First-principles data

crystal, symmetry, theory, result, lab value
KAuBrCl2, C2/m, r²SCAN+SOC, valence-band spin-splitting energy 0.00 meV; valence-band linear Rashba/Dresselhaus spin-splitting coefficient 0.00 eV Å; CB spin splitting 0.00 meV; linear spin-splitting coefficient of the conduction band 0.00 eV Å, -
Y2MgCu3Ge4, P-4m2, r²SCAN, occupation n_4d per Y atom 2.1; Y 4d-band center vs. EF (occupied states) -2.80 eV; occupation n_3d per Cu atom 9.7; Cu 3d-band center vs. EF (occupied states) -3.66 eV; occupation n_4s per Ge atom 1.5; Ge 4s-band center vs. EF (occupied states) -8.90 eV, -
Sc2WC2, C2/c, r²SCAN, plasma frequency 3.02 eV; square root of the mean-square Fermi velocity 3.54 ×10⁵ m/s; ρ0 × λ 20.2 ×10⁻¹⁶ Ω m²; lowest plasma frequency ωp 2.77 eV; maximum Drude plasma frequency 3.35 eV; ρ0λ along the best axis 16.4 ×10⁻¹⁶ Ω m², -
Na3Ce2USe6, C2/m, r²SCAN+rVV10, effective density of states in the valence band at 300 K 1.1e+21 cm⁻³; E(VB) − E(VB−1) in the spin channel of the valence-band maximum 0.00 eV; separation of the valence-band edges of the two spin channels 1.97 eV, -
RbCr3S3, P63/m, r²SCAN, formation enthalpy -0.99 eV per atom, -
Ca2Au15Sn2, R-3m, r²SCAN, average Bader volume of Ca 14.4 Å³; average Bader volume of Au 20.7 Å³; average Bader volume of Sn 22.7 Å³, -
Fr2GaF5, P4/mmm, r²SCAN, electron eff. mass (ab plane) 0.47 m₀; electron mass parallel to the c-axis 0.56 m₀, -
AcSeI, P4/nmm, r²SCAN+rVV10, effective hole mass parallel to the ab plane 1.2 m₀; hole effective mass along the c axis 0.56 m₀, -
C8H12O2, P21, r²SCAN+rVV10, C46 4.2 GPa, -
ScTiIr2, P4/mmm, r²SCAN, wavelength of the reflectance dip 420 nm; dip reflectivity R_dip 46 %, -
CaLaY2Bi4, P2/m, r²SCAN+rVV10, formation enthalpy -1.09 eV per atom, -
ScAg5Zn6, Immm, r²SCAN, occupation n_3d per Sc atom 2.3; Sc 3d-band center vs. EF (occupied states) -1.91 eV; occupation n_4d per Ag atom 9.8; Ag 4d-band center vs. EF (occupied states) -5.45 eV; occupation n_3d per Zn atom 10; Zn 3d-band center vs. EF (occupied states) -7.77 eV, -
Co3Ir5, C2/c, r²SCAN, PDOS(EF) of cobalt 3d orbitals per eV per atom of Co 0.96; PDOS(EF) of iridium 5d orbitals per eV per atom of Ir 0.76, -
ordered Rb0.5K1.5AgBi, Pm, r²SCAN shifted to the HSE06 gap+SOC, "refractive index extrapolated to infinite wavelength 2.88; ε_inf 8.32; optical constant n at 589 nm 3.72; long-wavelength Δn 0.615; birefringence at 589 nm 1.631; E_onset (direct absorption, α = 1/μm) 1.46 eV", -
RuRhPdPt, P4mm, r²SCAN, V/N 14.3 Å^3/atom, -
La3Al2Ge4, C2/m, r²SCAN, bulk elastic modulus 68 GPa, -
LaCoSi, P4/nmm, r²SCAN+rVV10, C11 152 GPa; C12 25.8 GPa; C13 40.4 GPa; C33 55.1 GPa; C44 23.3 GPa; C66 81.3 GPa, -
Hg2SnSe4, I-42m, r²SCAN+rVV10, energy above the convex hull 27 meV atom⁻¹; cohesive energy of the solid 2.56 eV per atom; calculated density 6.85 g/cm3; formation energy E_f calculated with spin–orbit coupling (SOC) -0.315 eV per atom, "Hg2SnSe4 (thiogallate (defect chalcopyrite), I-4): density = 7.13 g/cm³ (calculated from lattice parameters, X-ray)"
barium trisulfide (BaS3), P-421m, r²SCAN+rVV10, average Bader volume of Ba 25.2 Å³; average Bader volume of S 24.3 Å³, -
Mn2Fe3Al4, P-3m1, r²SCAN, logarithmic volume derivative of the magnetic moment 1.07; bulk modulus B 110 GPa, -
La3Cu2Zn, Cmmm, r²SCAN, average Bader volume of La 24.6 Å³; average Bader volume of Cu 25.1 Å³; average Bader volume of Zn 25.7 Å³, -
Sr2MnNpO6, P21/c, r²SCAN+U shifted to the HSE06 gap, "computed offset of the absorption onset above the band gap 0.14 eV; E_onset (direct absorption, α = 10/μm) 2.54 eV; coefficient of direct absorption for 589 nm light 0.00 per μm; ideal PCE at 0.5 μm absorber thickness (direct transitions only) 13.8 %", -
KLuBeS3, Cmcm, r²SCAN, average electron effective mass 0.59 m₀, -
Ni2Sn3, P63/mmc, r²SCAN, Im ε_inter at ħω = 3 eV 13; Im ε_inter at ħω = 5 eV 7.7, -